MgHfPtZn [P42/mmc], +3.6% biaxial strain in the (001) plane by DFT-HSE06 => density of states within about 0.2 eV of the Fermi level 0.328 states/eV per atom, mean in-plane stress, positive in tension 7.502 GPa
Ni2Pt7 [Fmmm] by SCAN+rVV10 => density of states within about 0.2 eV of the Fermi level 0.926 states/eV per atom, spin polarisation near the Fermi level -28.58 %, largest spin moment on one atom 1.103 μB
Ti$_{3}$Pd$_{5}$ [P4/mmm], uniaxial strain ∥ [100]: -2.4% by optB88-vdW => density of states within about 0.2 eV of the Fermi level 0.745 states/eV per atom
In$_{3}$Ag$_{2}$Co$_{2}$Sb$_{3}$ [P3m1], uniaxial strain ∥ [1-100]: -3.6% by DFT-HSE06 => density of states within about 0.2 eV of the Fermi level 0.365 states/eV per atom, uniaxial stress, positive in tension -2.141 GPa
Ba$_{2}$WCuO$_{6}$ [I4/mmm] by DFT-PBEsol => density of states within about 0.2 eV of the Fermi level 0.139 states/eV per atom, spin polarisation near the Fermi level -16.84 %, largest spin moment on one atom 0.549 μB
ordered InP$_{0.2}$As$_{0.8}$ [I4/mmm] by r2SCAN-L => density of states within about 0.2 eV of the Fermi level 0.543 states/eV per atom
2H-TaS$_{2}$ [P6$_{3}$/mmc], ε$_{biax}$ = +1% in the (0001) plane, all other strains zero by HSE06+D3(BJ) => density of states within about 0.2 eV of the Fermi level 0.623 states/eV per atom, energy relative to the unstrained cell 3.402 meV/atom, mean in-plane stress, positive in tension 2.925 GPa
θ-TaN [P-6m2] by SG4 => density of states within about 0.2 eV of the Fermi level 0.034 states/eV per atom
MnMo$_{3}$Ga$_{4}$ [P4/mmm] by AM05 (remark: not the ground state) => density of states within about 0.2 eV of the Fermi level 0.838 states/eV per atom, spin polarisation near the Fermi level -4.44 %, largest spin moment on one atom 2.922 μB
MnCu$_{2}$ [Immm] by DFT-PBEsol => density of states within about 0.2 eV of the Fermi level 0.412 states/eV per atom, mean Fermi velocity 5.369 10⁵ m/s, spin polarisation near the Fermi level -26.39 %, largest spin moment on one atom 3.440 μB
Hf$_{2}$NbAl [Cmcm], uniaxial strain ∥ [001]: -3% by DFT-r2SCAN => density of states within about 0.2 eV of the Fermi level 0.773 states/eV per atom, energy relative to the unstrained cell 8.904 meV/atom, uniaxial stress, positive in tension -4.707 GPa
HfZrW2Si2 [Amm2], on the lattice of HfTiW2Si2 by DFT-PBEsol => density of states within about 0.2 eV of the Fermi level 0.567 states/eV per atom
Cu6Ge [R-3m], at 2 GPa by mBEEF => density of states within about 0.2 eV of the Fermi level 0.275 states/eV per atom
CoNiSi$_{2}$ [Pmc2$_{1}$], +0.5% isotropic strain within the (001) plane by r2SCAN+rVV10 => density of states within about 0.2 eV of the Fermi level 0.312 states/eV per atom
Cr$_{2}$Mn$_{4}$Al$_{3}$ [P-3m1] by PBEsol+SOC => density of states within about 0.2 eV of the Fermi level 0.609 states/eV per atom
NiSi$_{2}$P$_{3}$ [Imm2], +3% [001] uniaxial strain, lateral dimensions fixed by rMS-RPBEl => density of states within about 0.2 eV of the Fermi level 0.206 states/eV per atom
Hf$_{2}$Si$_{3}$N$_{5}$ [I4/mmm] by DFT (LDA) => density of states within about 0.2 eV of the Fermi level 0.209 states/eV per atom
Hf$_{5}$Si$_{2}$N$_{3}$ [R-3m] by N12 => density of states within about 0.2 eV of the Fermi level 0.311 states/eV per atom
ordered SnS$_{0.5}$Se$_{1.5}$ [P3m1], same cell size and shape as W$_{2}$SSe$_{3}$ by r2SCAN+D3(BJ) => density of states within about 0.2 eV of the Fermi level 0.504 states/eV per atom, elastic constant C11 89.53 GPa, elastic constant C12 31.67 GPa, elastic constant C13 77.15 GPa, elastic constant C33 89.00 GPa, elastic constant C44 3.50 GPa
Ir$_{2}$Ni$_{4}$Ga$_{2}$C [P4/mmm] by DFT-PBEsol => density of states within about 0.2 eV of the Fermi level 0.255 states/eV per atom
CdSnBi2 [Fm-3m] by DFT (LDA) => density of states within about 0.2 eV of the Fermi level 0.572 states/eV per atom, mean Fermi velocity 8.726 10⁵ m/s
TaRuCoAl [Pmmm], on the lattice of TaRuCoCu by DFT-r2SCAN => density of states within about 0.2 eV of the Fermi level 0.507 states/eV per atom, mean Fermi velocity 4.211 10⁵ m/s, largest spin moment on one atom 0.000 μB
NiCuAl$_{4}$ [C2/m] by DFT (LDA) => density of states within about 0.2 eV of the Fermi level 0.400 states/eV per atom
NiAs-type AlAs [P6$_{3}$/mmc] by DFT (LDA) => density of states within about 0.2 eV of the Fermi level 0.197 states/eV per atom, mean Fermi velocity 6.961 10⁵ m/s